First-principles data

Compound; Symmetry; Functional; Electronic density of states at the Fermi level N(E_F) [states/eV per atom]
AgIn2N; #123; LAK; 0.360